Q: What does HSE06 give for a neutral H interstitial defect in intermetallic MoCoNi2 (I4/mmm) (36-atom cell, μ_i = μ_i(pure element)) (remark: doubtful: it includes the strain energy of another functional's geometry)?
A: The formation energy is -0.2 eV.

Q: What does PBEsol give for a (110) film of CaLaS2 (about 12 Å thick ({100} on the underlying cubic axes))?
A: The density of states within about 0.2 eV of the Fermi level is 0.344 states/eV per atom.

Q: What does OFR2 give for Ca2RhNi3Sb4 (calcium rhodium nickel antimonide) (C222)?
A: The density of states within about 0.4 eV of the Fermi level is 0.604 states/eV per atom.

Q: What does PET-OMat-S (machine-learned potential) give for a neutral Si monovacancy (site 4 of 5) in ordered RuGe0.125Si0.875 (P4/mmm) (32-atom cell, μ_i = μ_i(pure element))?
A: The formation energy is 1.6 eV.